Calculated properties

Calculations on hexagonal OsV3Ta2 (0001) (P6_3/mmc) (sites: 2) with RPA, on RPBE's structures yield a RPA adsorption energy of CO of -2.75 eV.

Calculations on the (110) surface of NdOs2GeC (Cmcm) with RPA, on RPBE's structures yield a RPA adsorption energy of CO of -2.41 eV.

Calculations on the (11-21) surface of ScHf2B6 (P6/mmm) (sites: 2) with RPA, on RPBE's structures yield a RPA adsorption energy of CO of -1.03 eV.

With RPA, on RPBE's structures, we obtain for orthorhombic HfNi2Ge (112) (Cmcm) a RPA adsorption energy of CO of -1.31 eV.